compound, case, theory, remark, line resistance (12 nm trench width) [Ω/μm]
polycrystalline fcc Ir conductor line with an insulating liner 1 nm thick, "trench twice as deep as wide, 295 K, diffuse walls, grain length three times the conductor's width", LAK + a Boltzmann-Landauer line model, not checked against measurements; some of the line model's inputs missed their lab checks; the functionals differ widely on the bulk resistivity, 478
a polycrystalline bcc Mo interconnect line with a 1 nm nonconducting liner, "trench twice as deep as wide, 295 K, diffuse walls, grain length three times the conductor's width", r²SCAN + a Boltzmann-Landauer line model, not checked against measurements; some of the line model's inputs missed their lab checks; the grain boundaries' resistance may not be converged, 557